First-principles data

DFT (r2SCAN) gives LuAlO3 in Imma, #74 (remark: has imaginary modes) a most imaginary phonon frequency of -131 cm-1, a highest phonon frequency of 810 cm-1 and a highest longitudinal phonon frequency at gamma of 810 cm-1.

r2SCAN+U predicts that Ca2CoIrO6 in P-1, #2 (remark: has imaginary modes) has a most imaginary phonon frequency of -125 cm-1 and a highest phonon frequency of 733 cm-1.

r2SCAN+rVV10 predicts that SrAl2Cl8 in I41/acd (remark: has imaginary modes) has a most imaginary phonon frequency of -21 cm-1 and a highest phonon frequency of 548 cm-1.

r2SCAN+rVV10 predicts that Ca2MnTe3 in Cmcm (remark: has imaginary modes) has a most imaginary phonon frequency of -10 cm-1, a highest phonon frequency of 234 cm-1 and a highest longitudinal phonon frequency at gamma of 233 cm-1.

r2SCAN+U gives SrCaFeNbO6 in F-43m (remark: has imaginary modes) a most imaginary phonon frequency of -187 cm-1 and a highest phonon frequency of 868 cm-1.

DFT (r2SCAN) gives AgWAsO6 in P-31c, #163 (remark: has imaginary modes) a most imaginary phonon frequency of -71 cm-1 and a highest phonon frequency of 796 cm-1.

DFT (r2SCAN) predicts that Pb4IF7 in Cmcm, #63 (remark: has imaginary modes) has a most imaginary phonon frequency of -35 cm-1, a highest phonon frequency of 376 cm-1 and a highest longitudinal phonon frequency at gamma of 376 cm-1.

DFT (r2SCAN) gives AcGaIrO6 in P312, #149 (remark: has imaginary modes) a most imaginary phonon frequency of -16 cm-1 and a highest phonon frequency of 736 cm-1.

DFT (r2SCAN) gives Fr2KGa3F12 in R-3m, #166 (remark: has imaginary modes) a most imaginary phonon frequency of -37 cm-1, a highest phonon frequency of 636 cm-1 and a highest longitudinal phonon frequency at gamma of 636 cm-1.

r2SCAN+U gives LaFeO2(O2) in P-1, #2 (remark: has imaginary modes) a most imaginary phonon frequency of -98 cm-1 and a highest phonon frequency of 850 cm-1.

r2SCAN+rVV10 predicts that MnCr3Se8 in R-3m, #166 (remark: has imaginary modes) has a most imaginary phonon frequency of -53 cm-1 and a highest phonon frequency of 272 cm-1.

r2SCAN+U+rVV10 gives Rb3Ti2Cl9 in Cmc2_1, #36 (remark: has imaginary modes) a most imaginary phonon frequency of -13 cm-1, a highest phonon frequency of 390 cm-1 and a highest longitudinal phonon frequency at gamma of 387 cm-1.

r2SCAN+U predicts that CuMg14CoO16 in Pmmm, #47 (remark: has imaginary modes) has a most imaginary phonon frequency of -232 cm-1, a highest phonon frequency of 685 cm-1 and a highest longitudinal phonon frequency at gamma of 677 cm-1.

r2SCAN+rVV10 gives Sr8Sb4OF2 in I4/mmm, #139 (remark: has imaginary modes) a most imaginary phonon frequency of -67 cm-1, a highest phonon frequency of 421 cm-1 and a highest longitudinal phonon frequency at gamma of 346 cm-1.

DFT (r2SCAN) predicts that RbSr2Nb3O10 in P4/mmm (remark: has imaginary modes) has a most imaginary phonon frequency of -178 cm-1 and a highest phonon frequency of 947 cm-1.

DFT (r2SCAN) gives HPC-Bi2O3 (remark: has imaginary modes) a most imaginary phonon frequency of -79 cm-1, a highest phonon frequency of 612 cm-1 and a highest longitudinal phonon frequency at gamma of 612 cm-1.